DFT results

With RPBE ΔSCF on r2SCAN+rVV10 geometries, we obtain for a surface Ta atom (bonded to 5 N, and to F of the adsorbate; 0.5 Å below the adsorbate-free surface's top heavy atom; one of 3 alike) beside reacted ClF3 (split into Cl (on Ta) and 3 × F (on Ta)) on distorted cubic TaN(100) without adsorbates (coverage 0.65 × 10¹⁴ cm⁻²) (remark: its lab check passed, but had no case like this; the thin slab distorts; the surface is metastable, as it has a lower form; the slab is probably too thin, so it may be 0.4 eV off; other products may be lower) a core-level Ta 4f7/2 binding-energy shift (relative to the substrate's own line) of 0.26 eV.